- CoPt, (001) slab, about 7 Å thick: r2SCAN+SOC total magnetic moment per atom 1.13 μB/atom
- FeMn4Ni4Pt(110) surface [P4/m], 9.4 Å film: HSE06 total magnetic moment per atom 2.39 μB/atom
- Hf2S4SeTe3V2, isolated sheet: rVV10 total magnetic moment per atom 0.21 μB/atom
- Fe2CoNi4 [R3m]: PBEsol total magnetic moment per atom 1.27 μB/atom
- Co2MoNi [I-4m2]: PBEsol total magnetic moment per atom 0.31 μB/atom
- AlCo2U2(100) surface [P4/mbm], 3.5 Å film: PBEsol total magnetic moment per atom 0.31 μB/atom
- K2Pd2CoS4 [Fmmm]: r²SCAN total magnetic moment per atom 0.11 μB/atom
- FeCo4Ni4 [I4/mmm]: HSE06 total magnetic moment per atom 1.58 μB/atom
- Fe3Ir(0001) surface [R-3m], 3.4 Å film: r²SCAN total magnetic moment per atom 2.38 μB/atom
- Os2PuSi2 [I4/mmm]: r²SCAN total magnetic moment per atom 1.10 μB/atom
- CuFe2Ga3 [P4/mmm]: BEEF-vdW total magnetic moment per atom 0.13 μB/atom
- AlFe4Hf5(101) surface [P4/mmm], 12.2 Å film: r²SCAN total magnetic moment per atom 0.42 μB/atom
- ErSCl [Pmmn]: HSE03 total magnetic moment per atom 1.00 μB/atom
- Al3CoPtRu [P4mm]: WC total magnetic moment per atom 0.04 μB/atom
- Al3Mn(100) surface [P42/mnm], 12.4 Å film: r²SCAN total magnetic moment per atom 0.48 μB/atom
- CoIrSc2 [Fm-3m]: optB88-vdW total magnetic moment per atom 0.06 μB/atom
- CrO4Pd [Cmmm]: r²SCAN total magnetic moment per atom 0.33 μB/atom
- GeMn(10-10) surface [P6/mmm], 15.9 Å film: PBEsol total magnetic moment per atom 0.94 μB/atom
- Co2Cu5(100) surface [Immm], 4.9 Å film: MS0 total magnetic moment per atom 0.56 μB/atom
- Co3Ga(100) surface [I4/mmm], 5.4 Å film: PBEsol total magnetic moment per atom 1.06 μB/atom
- FeNbNi2(100) surface [I4/mmm], 9.0 Å film: HSEsol total magnetic moment per atom 0.63 μB/atom
- Pt2Se10SnV2 [Cm], isolated sheet, 1 layer: rVV10 total magnetic moment per atom 0.15 μB/atom
- GaMnNiRu(110) surface [F-43m], 6.2 Å film: r²SCAN total magnetic moment per atom 1.09 μB/atom
- CoLaSr(100) surface [Cmcm], 7.8 Å film: HSE06 total magnetic moment per atom 0.26 μB/atom
- orthorhombic CuGeO3, isolated sheet, 1 layer: rVV10+SOC (remark: not the ground state; doubtful: the run may have ended in a false, metastable or unconverged electronic or spin state) total magnetic moment per atom 0.00 μB/atom
- HfMnSb2 [P-3m1]: PBEsol total magnetic moment per atom 0.82 μB/atom
- AlIr2Zn, (110) slab, about 13 Å thick, with Co for the outermost Ir: HSE06 total magnetic moment per atom 0.26 μB/atom
- ZrRuCo4 [F-43m]: PBEsol total magnetic moment per atom 1.05 μB/atom
- SrVO3 [P21/m]: PBEsol+U total magnetic moment per atom 0.20 μB/atom
- TaV4S8 [C2/m]: PBEsol (remark: doubtful: it relaxed to a cell whose proportions differ from the given one's by over 8%) total magnetic moment per atom 0.03 μB/atom
- Ni [Fm-3m], (111) surface, 18.0 Å film: r²SCAN total magnetic moment per atom 0.73 μB/atom
- Au3Ti2(100) surface [P4/nmm], 11.8 Å film: PBEsol total magnetic moment per atom 0.10 μB/atom